We ran r2SCAN on an O atom (bonded to 3 In and 1 Zn; 3.66 Å from the defect) at interstitial H (charge +1; as a hydroxyl; nearest metals In at 2.6 Å, In at 2.7 Å, In at 2.7 Å, Zn at 2.8 Å and In at 2.9 Å) in amorphous oxide of In and Zn in the atomic ratio 2:1 (remark: such values missed their lab check; a learned potential made the glass; includes a lasting rearrangement of the glass) and found that its NQCC C_Q for ¹⁷O is 2.28 MHz and its electric field gradient asymmetry parameter is 0.10.
We ran r2SCAN on the Cd<sub>Zr</sub> defect in baddeleyite (ZrO<sub>2</sub>) (net spin 1 μB at charge +1 and 0 μB at charge 0) (remark: the same atoms are lower as another defect; the host also self-traps holes; such energies were too low in their lab check) and found that its E<sub>opt</sub> (vertical), hole photoionization to the valence band from charge +1 is 1.07 eV.
When an O atom (bonded to 1 In, 2 Ga and 1 Zn; 3.62 Å from the defect) at interstitial H (charge +1; as a hydroxyl; nearest metals Zn at 2.4 Å, Zn at 2.4 Å, Zn at 2.5 Å, In at 2.8 Å and Ga at 2.8 Å) in amorphous In-Ga-Zn oxide (In:Ga:Zn = 1:3:6) is calculated with r2SCAN (remark: not checked against measurements; a learned potential made the glass; includes a lasting rearrangement of the glass; without the cell's charged background, about 0.2 eV higher per unit of positive charge; with the core hole its sign may differ), the O 1s XPS binding energy shift (initial-state approximation) referenced to the mean of all O sites in the defect-free film is 0.25 eV and the initial-state O 1s core-level binding energy shift relative to the same atom in the defect-free structure is 0.06 eV.
When a C atom (bonded to 3 H and Al; one of 2 alike) of intact adsorbed AlMe2(OiPr) on clean MgO(100) surface (coverage 0.71 per nm²) is calculated with r2SCAN ΔSCF on r2SCAN+rVV10 geometries (remark: its lab check passed, but had no case like this), the binding energy E<sub>b</sub> of the carbon 1s level with respect to the vacuum level of the surface without adsorbates (calibrated to one measured line) is 287.97 eV.